Calculated properties

magnesium silicon arsenide (001) on top of AlGaAs2 (001) [zincblende (100)], coincidence cell 3 / r2SCAN+rVV10 with dielectric-dependent hybrid r2SCAN band edges (remark: not checked against measurements) / band offset VBM(MgSiAs2) − VBM(AlGaAs2) -0.14 eV / band offset CBM(MgSiAs2) − CBM(AlGaAs2) -0.02 eV
bismuth phosphate (10-10) on top of indium(I) iodide (001) / r2SCAN+rVV10 with HSE06 band edges / band offset VBM(BiPO4) − VBM(InI) -3.17 eV / band offset CBM(BiPO4) − CBM(InI) 0.38 eV
F-43m GaN(110) on P-43m Cu3VSe4(110) / r2SCAN+rVV10 with HSE06 band edges / band offset VBM(GaN) − VBM(Cu3VSe4) -1.12 eV / band offset CBM(GaN) − CBM(Cu3VSe4) 0.18 eV
Ge4As2Te7 (0001) on top of lead fluoride (111) / r2SCAN+rVV10 with HSE06 band edges / band offset VBM(Ge4As2Te7) − VBM(PbF2) 3.12 eV / band offset CBM(Ge4As2Te7) − CBM(PbF2) -2.08 eV